Computed values

compound, case, theory, remark, result
"InGaZnO₄ (amorphous, low density, 5.24 g/cm³)", "Ga atom (neighbours O at 1.81, 1.84, 1.85 and 1.88 Å; nearest metal Ga at 3.04 Å; 4.34 Å from the defect) at an O vacancy (charge +1; the missing O was bonded to 2 Ga and 1 Zn; nearest metals Ga at 1.7 Å, Ga at 1.8 Å, Zn at 3.3 Å, Ga at 3.9 Å and In at 3.9 Å)", LAK on r2SCAN geometries, a learned potential made the glass; this form is never the stable one in HSE06, s-channel spin population in the atom's projector augmented-wave sphere 0.004 electrons; p-projected spin density integrated over the atomic PAW sphere 0.004 electrons; d contribution to the atomic spin moment inside the PAW sphere 0.001 electrons
reaction Ru(C6H6)(chd)* + O* → Ru(cyclo[CCHCHCHCHCH])(chd)* + OH* on Ru(10-15), "chd: 1,3-cyclohexadiene", optB88-vdW//rev-vdW-DF2, the same calculation in rev-vdW-DF2 missed its lab check, activation barrier with respect to the separately adsorbed reactants 1.22 eV
polar Pca2₁ orthorhombic HfO₂, "(111) film at +1% biaxial strain, uniform polarization reversal with the polar and spacer layers swapping roles", r²SCAN, not checked against measurements, energy barrier for polarization reversal 56.8 meV per formula unit; P_s along c (ΔP/2) 49.6 μC/cm2
elementary step *NO → *N + *O on the Al/Ir-terminated (110) surface of IrAl, -, RPBE//rev-vdW-DF2, -, "intrinsic activation energy of the surface step, from the adsorbed reactant 0.94 eV"